r²SCAN gives Cd<sub>2</sub>Y (I4/mmm) a ΔE<sub>f</sub> of -0.28 eV atom⁻¹. r2SCAN+rVV10 gives As<sub>4</sub>Si<sub>3</sub>Te<sub>3</sub> (R3m) a ΔE<sub>f</sub> of 0.04 eV atom⁻¹. r²SCAN predicts that AsPaTi (P4/nmm) has a theoretical density of 9.65 g cm⁻³, a formation energy with respect to competing phases of 122 meV atom⁻¹, a cohesive energy of the solid of 5.39 eV atom⁻¹ and a total density of states (TDOS) at E<sub>F</sub> of 1.50 per eV per atom. r2SCAN+rVV10 gives I<sub>2</sub>MnNi (R3m) a calculated electronic band gap of 1.24 eV. r²SCAN gives CsFe<sub>2</sub>O<sub>4</sub> (P6<sub>3</sub>22) a B of 46 GPa, a modulus of rigidity (G) of 19 GPa and a Young's modulus (Y) of 50 GPa. r²SCAN predicts that FeGaIrRu (F-43m) has a ΔE<sub>f</sub> of -0.34 eV atom⁻¹. r2SCAN+rVV10 gives Be<sub>3</sub>P<sub>2</sub> (beryllium phosphide) (I4<sub>1</sub>/acd) a net spin moment of 0.00 μ_B/atom. r²SCAN gives GdH<sub>6</sub>K<sub>2</sub>Re (Fm-3m) a largest atomic magnetic moment of 6.85 Bohr magnetons, a μ<sub>0M</sub> of 0.63 T and an E(lowest non-FM order) − E(FM) of 1 meV per magnetic atom. r²SCAN predicts that Ag<sub>7</sub>Ca<sub>2</sub> (Cmcm) has a volume per atom of 20.4 Å^3/atom. HSE06 gives KF·2H<sub>2</sub>O (Pmc2<sub>1</sub>) a calculated minimum direct energy gap of 7.48 eV. LDA gives Br<sub>5</sub>Cs<sub>3</sub>Sr (C2/c) (compare: mixture) a V<sub>0</sub> (LDA) of 38.49 Å^3/atom and a LDA-calculated formation enthalpy ΔH<sub>f</sub> at 0 K of -1.939 eV atom⁻¹. r²SCAN gives CuIrO<sub>2</sub> (R-3m) a ΔE<sub>f</sub> of -0.56 eV atom⁻¹.